Simulation summary

According to HSEsol, MnFePt6Ni in Fmm2 (remark: doubtful: it includes the strain energy of another functional's geometry) has an energy of mixing from Mn2Pt6Ni and Fe2Pt6Ni in the Fmmm structure of -3.011 meV/atom.